polar o-phase (Pca21) ZrO<sub>2</sub> (011) film with 8 layers of metal ions and vacuum on both sides, polar axis c, with 3 × (O added as a peroxide) on each face per 38 Å² cell; r2SCAN+rVV10 (remark: not checked against measurements); mean bond distance from O to its 3 nearest-neighbor cations at the surface the polarization points toward: 2.09 Å; mean Bader charge q<sub>B</sub> of μ_3-O at the surface on the positive side of the polarization: -1.29 e; mean bond length of peroxide O bound to 1 cation (at the polarization's positive face): 2.02 Å; mean Bader charge of peroxide O bound to 1 cation (at the polarization's positive face): -0.54 e; mean bond length of peroxide O bound to 2 cations (at the polarization's positive face): 2.29 Å; mean Bader charge of peroxide O bound to 2 cations (at the polarization's positive face): -0.57 e
M-phase (P21/c) Hf<sub>0.5</sub>Zr<sub>0.5</sub>O<sub>2</sub> (111) film with 5 layers of metal ions and vacuum on both sides, Hf and Zr in alternate planes, with 1 × (O replaced by 2 F) on each face per 49 Å² cell; r2SCAN+rVV10 (remark: not checked against measurements); mean bond distance from O to its 3 nearest-neighbor cations at the surface where the vacuum level is higher: 2.16 Å; average Bader charge of 3-fold cation-coordinated oxygen at the higher-vacuum-level surface: -1.33 e; mean bond distance from O to its 4 nearest-neighbor cations at the surface where the vacuum level is higher: 2.20 Å; average Bader charge of 4-fold cation-coordinated oxygen at the higher-vacuum-level surface: -1.35 e
freestanding polar orthorhombic (Pmn2_1) HfO<sub>2</sub> (110) slab with 5 cation layers, indexed on a 3.4 × 5.1 × 3.8 Å cell, with 4 H2O taken up on each face per 47 Å² cell; r2SCAN+rVV10 (remark: not checked against measurements); average bond length d<sub>avg</sub> of surface O coordinated to 3 metal atoms: 2.10 Å; average Bader charge of surface O_3c: -1.31 e; average bond length d<sub>avg</sub> of surface O coordinated to 4 metal atoms: 2.18 Å; average Bader charge of surface O_4c: -1.33 e; mean surface M–(μ_1-OH) distance: 2.15 Å; net Bader charge averaged over surface OH units each bonded to 1 metal ion: -0.70 e